First-principles data

* crystalline Si$_{3}$Ge (P-4m2) with 7.5×10²⁰ cm⁻³ of Tl impurities at 6.25% Ge-site occupancy, ordered alloy, periodically repeated neutral dopants, lattice constants fixed at the undoped r2SCAN values, no SOC: HSE06 on r2SCAN geometries (remark: not checked against measurements) shift on doping of the lowest level into which the valence band edge splits -0.796 eV, spectral weight of the lowest level into which the valence band edge splits 12 %, shift on doping of the second-lowest level into which the valence band edge splits 0.238 eV, spectral weight of the second-lowest level into which the valence band edge splits 86 %